Computed values

With GGA-PBEsol, we obtain for neutral V_Sn (5-fold site) in Sn3InAg4Ba2 in P-4m2, no. 115 (30-atom cell) a DOS near EF (about ±0.4 eV) of 0.526 states/eV per atom. Calculations on Pt_Pd in SnCu2Pd2 in C2/m, no. 12 (1 in 12) with r²SCAN-L yield a DOS near EF (about ±0.4 eV) of 0.371 states/eV per atom. Calculations on Pd5PtLa2 in Pbam, no. 55 with SOGGA yield a DOS near EF (about ±0.4 eV) of 0.431 states/eV per atom. With r²SCAN+rVV10, we obtain for Bi_Sb in PbFrSb in C2/m, no. 12 (1 in 12) a DOS near EF (about ±0.4 eV) of 0.186 states/eV per atom. Calculations on BiIn7Au4 in P-43m, no. 215 with PBEsol+SOC yield a DOS near EF (about ±0.4 eV) of 0.350 states/eV per atom. With r²SCAN+D3(BJ), we obtain for TaTi2Ge6 in C222, no. 21 a DOS near EF (about ±0.4 eV) of 0.315 states/eV per atom. With HSE, we obtain for Ru_Rh (4-fold site) in AgRh3Sr2Sb4 in P-4m2, no. 115 (8.33% Ru) a DOS near EF (about ±0.4 eV) of 0.396 states/eV per atom. With BEEF-vdW, we obtain for Pt4MnLa2Si3 in P-4m2, no. 115 (remark: not the ground state) a DOS near EF (about ±0.4 eV) of 0.644 states/eV per atom, a spin polarisation in the vicinity of the Fermi level of -8.31 % and a maximum local spin moment of 3.635 μB. Calculations on C_N in Sc4Ge2N in I4/mmm, no. 139 (1 in 5) with optB88-vdW yield a DOS near EF (about ±0.4 eV) of 0.626 states/eV per atom. With r²SCAN+rVV10, we obtain for La2Mn2CGe2 in C2/m a DOS near EF (about ±0.4 eV) of 0.871 states/eV per atom. Calculations on S_Ni (site 1 of 2) in Ni4SrO8 in R-3m, no. 166 (1 in 8) with r²SCAN yield a DOS near EF (about ±0.4 eV) of 0.288 states/eV per atom, a spin polarisation in the vicinity of the Fermi level of 32.49 %, a total magnetic moment per cell of 5.762 μB and a maximum local spin moment of 1.698 μB. With LDA, we obtain for SiSnBi in Cm, no. 8 (remark: doubtful) a DOS near EF (about ±0.4 eV) of 0.476 states/eV per atom. Calculations on MoRe3O12 in Pmmm, no. 47 with SCAN yield a DOS near EF (about ±0.4 eV) of 0.206 states/eV per atom. Calculations on Al2Cu2Ni in R-3m, no. 166 with GGA-PBEsol yield a DOS near EF (about ±0.4 eV) of 0.582 states/eV per atom. With HSE, we obtain for neutral V_Ta (next to 6 Mo and 8 Ta) in Mo2Ta3 in R-3m, no. 166 (35-atom cell) a DOS near EF (about ±0.4 eV) of 0.687 states/eV per atom. Calculations on Ta substituting for Ti (6-fold site) in TiO in P-62m (1 in 18) with r²SCAN+SOC yield a DOS near EF (about ±0.4 eV) of 0.356 states/eV per atom.